Simulation summary

When a Zn atom (neighbours O at 1.94, 1.96, 1.97 and 2.13 Å; nearest metal Zn at 2.87 Å; 2.11 Å from the defect) at an O vacancy (charge +2; the missing O was bonded to 1 In and 3 Zn; nearest metals Zn at 2.0 Å, Zn at 2.1 Å, In at 2.3 Å, Zn at 2.6 Å and In at 3.2 Å) in amorphous InGaZnO4 is calculated with HSE06 on r2SCAN geometries (remark: such values missed their lab check; a learned potential made the glass), the ⁶⁷Zn quadrupolar coupling constant C_Q is 23.6 MHz and the quadrupolar asymmetry parameter η<sub>Q</sub> is 0.85.